[scalar-relativistic CCSD(T)] vanadium–platinum neutral-atom pair in isolation, lowest electronic state found, relative to the separated-atom limit (remark: not checked against measurements): pair potential V(r) at r = 0.8 Å = 403.3 eV, pair potential V(r) at r = 0.9 Å = 237.3 eV
[scalar-relativistic Hartree-Fock] gallium–hafnium neutral-atom pair in isolation, lowest electronic state found, relative to the separated-atom limit (remark: not checked against measurements): pair potential V(r) at r = 0.8 Å = 444.3 eV, pair potential V(r) at r = 0.9 Å = 269.2 eV
[scalar-relativistic LDA] germanium–yttrium neutral-atom pair in isolation, lowest electronic state found, relative to the separated-atom limit (remark: not checked against measurements): pair potential V(r) at r = 0.3 Å = 7990.0 eV, pair potential V(r) at r = 0.35 Å = 5386.1 eV, pair potential V(r) at r = 0.4 Å = 3739.9 eV, pair potential V(r) at r = 0.45 Å = 2665.3 eV, pair potential V(r) at r = 0.5 Å = 1964.6 eV, pair potential V(r) at r = 0.6 Å = 1080.7 eV
[scalar-relativistic LDA] magnesium–indium neutral-atom pair in isolation, lowest electronic state found, relative to the separated-atom limit (remark: not checked against measurements): pair potential V(r) at r = 0.2 Å = 10536.3 eV, pair potential V(r) at r = 0.25 Å = 6474.5 eV, pair potential V(r) at r = 0.3 Å = 4276.8 eV, pair potential V(r) at r = 0.35 Å = 2982.3 eV, pair potential V(r) at r = 0.4 Å = 2123.9 eV, pair potential V(r) at r = 0.45 Å = 1527.2 eV
[scalar-relativistic ωB97M-V] beryllium–lanthanum neutral-atom pair in isolation, lowest electronic state found, relative to the separated-atom limit (remark: not checked against measurements): pair potential V(r) at r = 0.125 Å = 10280.5 eV, pair potential V(r) at r = 0.15 Å = 7498.0 eV, pair potential V(r) at r = 0.2 Å = 4364.5 eV, pair potential V(r) at r = 0.25 Å = 2715.5 eV, pair potential V(r) at r = 0.3 Å = 1789.8 eV, pair potential V(r) at r = 0.35 Å = 1244.8 eV
[scalar-relativistic CCSD(T)] argon–chromium neutral-atom pair in isolation, lowest electronic state found, relative to the separated-atom limit (remark: not checked against measurements): pair potential V(r) at r = 0.5 Å = 880.0 eV, pair potential V(r) at r = 0.6 Å = 519.3 eV, pair potential V(r) at r = 0.7 Å = 309.0 eV, pair potential V(r) at r = 0.8 Å = 182.5 eV, pair potential V(r) at r = 0.9 Å = 114.7 eV, pair potential V(r) at r = 1 Å = 77.08 eV
[scalar-relativistic LDA] antimony–tungsten neutral-atom pair in isolation, lowest electronic state found, relative to the separated-atom limit (remark: not checked against measurements; lacks spin-orbit coupling, which matters here): pair potential V(r) at r = 1.1 Å = 184.5 eV, pair potential V(r) at r = 1.2 Å = 120.2 eV, pair potential V(r) at r = 1.3 Å = 78.64 eV, pair potential V(r) at r = 1.4 Å = 51.26 eV, pair potential V(r) at r = 1.5 Å = 33.04 eV, pair potential V(r) at r = 1.6 Å = 20.27 eV
[scalar-relativistic r²SCAN] boron–nitrogen neutral-atom pair in isolation, lowest electronic state found, relative to the separated-atom limit (remark: not checked against measurements): pair potential V(r) at r = 0.25 Å = 565.3 eV, pair potential V(r) at r = 0.3 Å = 376.5 eV, pair potential V(r) at r = 0.35 Å = 262.7 eV, pair potential V(r) at r = 0.4 Å = 191.0 eV, pair potential V(r) at r = 0.45 Å = 143.7 eV, pair potential V(r) at r = 0.5 Å = 110.9 eV
[scalar-relativistic ωB97M-V] iridium–mercury neutral-atom pair in isolation, lowest electronic state found, relative to the separated-atom limit (remark: not checked against measurements; lacks spin-orbit coupling, which matters here): pair potential V(r) at r = 1.2 Å = 143.5 eV, pair potential V(r) at r = 1.3 Å = 93.71 eV, pair potential V(r) at r = 1.4 Å = 61.39 eV, pair potential V(r) at r = 1.5 Å = 40.30 eV, pair potential V(r) at r = 1.6 Å = 26.27 eV, pair potential V(r) at r = 1.8 Å = 10.83 eV
[scalar-relativistic ωB97M-V] argon–barium neutral-atom pair in isolation, lowest electronic state found, relative to the separated-atom limit (remark: not checked against measurements): pair potential V(r) at r = 0.25 Å = 10268.1 eV, pair potential V(r) at r = 0.3 Å = 6703.0 eV, pair potential V(r) at r = 0.35 Å = 4520.2 eV, pair potential V(r) at r = 0.4 Å = 3180.6 eV, pair potential V(r) at r = 0.45 Å = 2319.0 eV, pair potential V(r) at r = 0.5 Å = 1736.8 eV
[scalar-relativistic Hartree-Fock] vanadium–lanthanum neutral-atom pair in isolation, lowest electronic state found, relative to the separated-atom limit (remark: not checked against measurements): pair potential V(r) at r = 0.3 Å = 8119.9 eV, pair potential V(r) at r = 0.35 Å = 5489.7 eV, pair potential V(r) at r = 0.4 Å = 3874.4 eV, pair potential V(r) at r = 0.45 Å = 2792.0 eV, pair potential V(r) at r = 0.5 Å = 2008.8 eV, pair potential V(r) at r = 0.6 Å = 1084.8 eV
[scalar-relativistic ωB97M-V] hydrogen–lutetium neutral-atom pair in isolation, lowest electronic state found, relative to the separated-atom limit (remark: not checked against measurements): pair potential V(r) at r = 0.3 Å = 484.3 eV, pair potential V(r) at r = 0.35 Å = 330.2 eV, pair potential V(r) at r = 0.4 Å = 233.6 eV, pair potential V(r) at r = 0.45 Å = 169.2 eV, pair potential V(r) at r = 0.5 Å = 124.5 eV, pair potential V(r) at r = 0.6 Å = 69.83 eV
[scalar-relativistic MP2] helium–lithium neutral-atom pair in isolation, lowest electronic state found, relative to the separated-atom limit (remark: not checked against measurements): pair potential V(r) at r = 0.25 Å = 138.1 eV, pair potential V(r) at r = 0.3 Å = 102.3 eV, pair potential V(r) at r = 0.35 Å = 78.03 eV, pair potential V(r) at r = 0.4 Å = 60.45 eV, pair potential V(r) at r = 0.45 Å = 47.17 eV, pair potential V(r) at r = 0.5 Å = 36.93 eV
[scalar-relativistic PBE0] potassium–manganese neutral-atom pair in isolation, lowest electronic state found, relative to the separated-atom limit (remark: not checked against measurements): pair potential V(r) at r = 1.8 Å = 4.301 eV, pair potential V(r) at r = 2 Å = 2.643 eV, pair potential V(r) at r = 2.2 Å = 1.705 eV, pair potential V(r) at r = 2.4 Å = 1.110 eV, pair potential V(r) at r = 2.6 Å = 0.726 eV, pair potential V(r) at r = 2.8 Å = 0.458 eV
[scalar-relativistic LDA] beryllium–nickel neutral-atom pair in isolation, lowest electronic state found, relative to the separated-atom limit (remark: not checked against measurements): pair potential V(r) at r = 0.1 Å = 8021.9 eV, pair potential V(r) at r = 0.125 Å = 5599.3 eV, pair potential V(r) at r = 0.15 Å = 4087.6 eV, pair potential V(r) at r = 0.2 Å = 2346.4 eV, pair potential V(r) at r = 0.25 Å = 1437.8 eV, pair potential V(r) at r = 0.3 Å = 930.6 eV
[scalar-relativistic PBE0] neon–lutetium neutral-atom pair in isolation, lowest electronic state found, relative to the separated-atom limit (remark: not checked against measurements): pair potential V(r) at r = 0.25 Å = 6804.6 eV, pair potential V(r) at r = 0.3 Å = 4393.8 eV, pair potential V(r) at r = 0.35 Å = 2912.5 eV, pair potential V(r) at r = 0.4 Å = 1999.4 eV, pair potential V(r) at r = 0.45 Å = 1419.3 eV, pair potential V(r) at r = 0.5 Å = 1031.7 eV